one fluorine atom introduced into the amorphous Ta4N structure, one structural model, energetically preferred site, distances to Ta: 2.04, 2.35, 2.40 Å by DFT (r2SCAN) (remark: a learned potential made the glass) → Bader charge on F -0.79 e, approx. partial volume V_F 4.6 Å3, maximum host-atom displacement (N atom) 0.55 Å
wurtzite ZnO(10-10) fluorinated to 11.9 F/nm², F atom (bonded to Mo, and to 2 Zn of the surface) of intact adsorbed MoF6, at a coverage of 0.75/nm² by r2SCAN on r2SCAN+rVV10 geometries (remark: the surface is metastable, as it has a lower form; partly dissociated, with a bond stretched by over 18%; at best metastable, as a reacted form is lower; a bond of the surface opens) → ground-state partial charge on F from Bader analysis -0.75 e, net Bader charge of the core-ionized fluorine atom, core-hole charge included -0.07 e, number of electrons gained by the adsorbate on core-hole formation from Bader analysis, which overestimates the charge transfer 0.31
Al2O3 (amorphous, 7.2 surface F per nm²), F atom (bonded to 2 Al of the surface; F-surface Al 1.75 to 1.78 Å) of reacted F2 (split into 2 × F (on Al)), at a coverage of 0.90/nm² by r2SCAN on r2SCAN+rVV10 geometries (remark: one small patch, and a learned potential made the glass; the surface is metastable, as it has a lower form; other products may be lower) → ground-state partial charge on F from Bader analysis -0.87 e, net Bader charge of the core-ionized fluorine atom, core-hole charge included -0.04 e, number of electrons gained by the adsorbate on core-hole formation from Bader analysis, which overestimates the charge transfer 0.17
cubic O3Sc2 [Ia-3], F-F pair (F_O–F_O), charge 0, atom: F with 3 Sc at 2.06 to 2.21 Å, 1 F at 2.35 Å and 2 O at 2.39 to 2.62 Å, part of the defect by DFT (r2SCAN) → ground-state q_Bader(F) -0.83 e
fluorinated (-111) surface of monoclinic HfO2 with 18.3 F atoms per nm², surface F atom (bonded to Hf, and to Al of the adsorbate; 0.1 Å above the adsorbate-free surface's top heavy atom) beside intact adsorbed AlCl3, at a coverage of 0.76/nm² by r2SCAN on r2SCAN+rVV10 geometries (remark: the surface is metastable, as it has a lower form; a bond of the surface opens) → ground-state partial charge on F from Bader analysis -0.82 e, net Bader charge of the core-ionized fluorine atom, core-hole charge included -0.03 e
pristine GaN (10-10) facet, F atom (in F5W; bonded to W; F-W 1.88 Å) of the adsorbed product of the step WF6 → WF5* + F*, at a coverage of 1.01/nm² by r2SCAN on r2SCAN+rVV10 geometries (remark: the product may have lower forms; less sure, as electrons probably drifted into a level that the hole pulls down) → net Bader charge of the core-ionized fluorine atom, core-hole charge included 0.05 e, number of electrons gained by the adsorbate on core-hole formation from Bader analysis, which overestimates the charge transfer 0.48
hydrogen-passivated Si(100)-2×1 surface with a single H on every dimer atom, F atom (bonded to Si of the surface) of adsorbed atomic F, at a coverage of 0.85/nm² by r2SCAN on r2SCAN+rVV10 geometries (remark: a bond of the surface opens) → ground-state partial charge on F from Bader analysis -0.87 e, net Bader charge of the core-ionized fluorine atom, core-hole charge included -0.06 e, number of electrons gained by the adsorbate on core-hole formation from Bader analysis, which overestimates the charge transfer 0.19